Simulation summary

According to HSE06 hybrid DFT, tetragonal FeIrO4 (I4_1md) has a theoretical energy gap of 0.57 eV.